Computed values

Within DFT-LDA, polar orthorhombic (Pca21) Hf0.25Zr0.75O2 with Ga on 12.5% of the cation sites and compensating vacancies on 3.12% of the O sites (stress-free, one quasi-random Zr21Hf7Ga4O62 cell, uniform polarization reversal with oxygen crossing the cation planes, through Pbcm) (remark: not checked against measurements; the polar phase is strongly distorted; includes an atom's hop to another site) is found to have an energy barrier for polarization reversal of 133.3 meV per formula unit, a ΔE(reversed − initial), same dopant site occupancy of 18.7 meV per formula unit and a Ps = ΔP/2 along the c axis of 76.7 μC/cm².
Within r²SCAN, Pca2₁ Hf0.5Zr0.5O2 with 3.12% Ba on cation sites, compensated by vacancies on 1.56% of O sites ((001) epitaxial film, +2% biaxial strain, alloy modeled by one Zr16Hf15BaO63 SQS, polarization reversal of 32 formula units along the lowest path found without constraints) (remark: not checked against measurements; the path passes a structure below both polar states; its saddle is one of uniform reversal) is found to have an energy barrier for polarization reversal of 15.4 meV per formula unit.